Computed values

According to r²SCAN+D3(BJ), Ta2GaSe2 (R-3m) (-1.5% biaxial strain in the (0001) plane) has a (0001) out-of-plane strain of 1.480 %.

At the SevenNet-l3i5+D3(BJ) (machine-learned potential) level, triclinic Ge6H16O4P2 (P-1) shows a bulk modulus of 19 GPa.

At the HSE06 hybrid DFT level, rhombohedral cadmium sulfide (R3m) (at 1.5 GPa) shows a calculated min. direct gap of 2.211 eV and a direction-averaged hole mass mh (harmonic mean) of 0.398 m_0. In experiments on CdS (P63mc) at ambient pressure, the band gap is 2.4 eV (bulk). In experiments on CdS (phase not stated) at ambient pressure, the hole mass is 0.8 m_e (weighted average).

At the PBEsol0 level, tetragonal Ag2MgGeSe4 (I-42m) shows a calculated min. direct gap of 1.688 eV.

At the r2SCAN meta-GGA level, orthorhombic AlPtCoTi (Pmma) shows a cell volume per atom of 13.7 Å3/atom.

At the SG4 level, trigonal BiAlRbH (P3m1) shows a direction-averaged hole mass mh (harmonic mean) of 0.099 m_0, a shear modulus (VRH average) of 14.62 GPa, a VRH-averaged elastic modulus E of 36.39 GPa, a c11 of 61.93 GPa and a c12 of 19.96 GPa.

According to r2SCAN meta-GGA, A15 trivanadium silicide (-0.75% uniaxial strain along [111]) has an electronic density of states near the Fermi level (within about 0.2 eV) of 1.429 states/eV per atom, a strain energy of 0.205 meV/atom and a longitudinal stress in uniaxial tension (+) or compression (−) of -1.307 GPa.

According to PET-OMAD-S (machine-learned potential), Ag2ZnSiS4 (Pc) (-1.5% uniaxial strain along [010]) has a cell volume per atom of 20.1 Å3/atom.